Crystal	Case	Theory	Remark	¹¹⁵In quadrupolar coupling constant C_Q [MHz]
amorphous indium-zinc oxide (5:1 In:Zn)	In atom (bonded to 5 O; 2.71 Å from the defect) at interstitial H (charge -1; as a hydroxyl; nearest metals Zn at 2.4 Å, Zn at 2.5 Å, In at 2.7 Å, In at 2.7 Å and In at 3.5 Å)	HSE06 on r2SCAN geometries	such values missed their lab check, which had only other elements; a learned potential made the glass; it may ionize in a larger cell; metals trap two of the electrons, and in HSE06 such forms are almost never as stable as charge +1; includes a lasting rearrangement of the glass	-371
InGaZnO4 with an amorphous structure	In atom (bonded to 4 O and 1 H; to 5 O without the defect; 1.90 Å from the defect) at interstitial H (charge -1; as H on metal; nearest metals In at 1.8 Å, In at 1.9 Å, Ga at 3.1 Å, Ga at 3.2 Å and Zn at 3.4 Å)	LAK on r2SCAN geometries	such values missed their lab check, which had only other elements; a learned potential made the glass; usually not the lowest form at this charge; includes a lasting rearrangement of the glass	197